- HfNb2S6 in P-31m: HSE06+D3(BJ) N(E) within ~0.2 eV of EF 0.382 states/eV per atom
- YNbN2 in P6_3/mmc, +4.5% biaxial strain in the (0001) plane, other dimensions held: DFT (r2SCAN) elastic strain energy 82.10 meV/atom, mean in-plane stress σ∥ (positive = tensile) 21.85 GPa
- Hf3N4 in R-3m: WC formation energy -1.98 eV/atom
- Y3CuZn3Si2 in P-62m: r2SCAN+rVV10 calculated Eg 0.00 eV